Simulation summary

Nb₂MoCu in P4/mmm, tetragonal
functional: r2SCAN+rVV10
density of states N(E) averaged over approximately E_F ± 0.2 eV: 0.793 states/eV per atom
mean Fermi velocity ⟨v_F⟩: 3.529 10⁵ m/s

CaAuAs in P-6m2
functional: r2SCAN
density of states N(E) averaged over approximately E_F ± 0.2 eV: 0.235 states/eV per atom
mean Fermi velocity ⟨v_F⟩: 4.451 10⁵ m/s
VRH shear modulus G: 28.26 GPa
Hill Young's modulus E_H: 74.59 GPa
c11: 150.2 GPa
c12: 90.41 GPa

Y₂CoNi₄Si₃ in P4̄m2, tetragonal, +2% [100] uniaxial strain
functional: TPSS
density of states N(E) averaged over approximately E_F ± 0.2 eV: 0.729 states/eV per atom
spin polarization near the Fermi level: -10.13 %
max. atomic spin moment m_s: 1.655 μ_B

UFeS₃ in Cmcm, orthorhombic, +2.4% strain along [001], no Poisson relaxation
functional: r2SCAN
remark: doubtful: it relaxed to a cell whose proportions differ from the given one's by over 8%
density of states N(E) averaged over approximately E_F ± 0.2 eV: 0.174 states/eV per atom
spin polarization near the Fermi level: 50.21 %
max. atomic spin moment m_s: 3.457 μ_B
strain-induced change in total energy: 3.509 meV/atom
uniaxial tensile stress (negative in compression): 3.455 GPa

MnPt2Co3 in C2/m
functional: HISS
density of states N(E) averaged over approximately E_F ± 0.2 eV: 0.215 states/eV per atom
spin polarization near the Fermi level: -15.90 %
max. atomic spin moment m_s: 4.143 μ_B

VMoN₂ in Pmm2, orthorhombic
functional: MS-PBEl
density of states N(E) averaged over approximately E_F ± 0.2 eV: 0.477 states/eV per atom
mean Fermi velocity ⟨v_F⟩: 3.977 10⁵ m/s

Gd2Ag2In in P4/mbm
functional: HSEsol
density of states N(E) averaged over approximately E_F ± 0.2 eV: 0.410 states/eV per atom
spin polarization near the Fermi level: 0.09 %
max. atomic spin moment m_s: 7.238 μ_B

Ta₃Mo₅ in Imm2, orthorhombic, at 8 GPa
functional: HSE12s
density of states N(E) averaged over approximately E_F ± 0.2 eV: 0.402 states/eV per atom

CoAl₃ in P6₃/mmc, hexagonal, +2.25% [0001] uniaxial strain
functional: rMS-RPBEl
density of states N(E) averaged over approximately E_F ± 0.2 eV: 0.227 states/eV per atom
strain-induced change in total energy: 5.716 meV/atom
uniaxial tensile stress (negative in compression): 5.750 GPa

ZrFeC2 in P4/nmm
functional: HSE03
remark: doubtful: a missing or small moment may come from starting with too little spin, or none
density of states N(E) averaged over approximately E_F ± 0.2 eV: 0.249 states/eV per atom

Ba₂OsP₂ in I4/mmm, tetragonal, at 2 GPa
functional: TM
density of states N(E) averaged over approximately E_F ± 0.2 eV: 0.420 states/eV per atom
spin polarization near the Fermi level: -45.01 %
max. atomic spin moment m_s: 0.297 μ_B

Ta₂W₆NbCr in Amm2, orthorhombic
functional: HSEsol
density of states N(E) averaged over approximately E_F ± 0.2 eV: 0.388 states/eV per atom

CdRuNi₂C in P4/mmm, tetragonal, +4.5% strain along [100], no Poisson relaxation
functional: HSE06
density of states N(E) averaged over approximately E_F ± 0.2 eV: 0.118 states/eV per atom
strain-induced change in total energy: 21.82 meV/atom
uniaxial tensile stress (negative in compression): 12.23 GPa

Ca6AlGaO2 in Fm-3m
functional: r2SCAN
density of states N(E) averaged over approximately E_F ± 0.2 eV: 0.667 states/eV per atom

LiAu₂ in Fd3̄m, cubic
functional: HSE06
density of states N(E) averaged over approximately E_F ± 0.2 eV: 0.213 states/eV per atom

VMo2 in I4/mmm
functional: LDA
density of states N(E) averaged over approximately E_F ± 0.2 eV: 0.538 states/eV per atom
mean Fermi velocity ⟨v_F⟩: 7.031 10⁵ m/s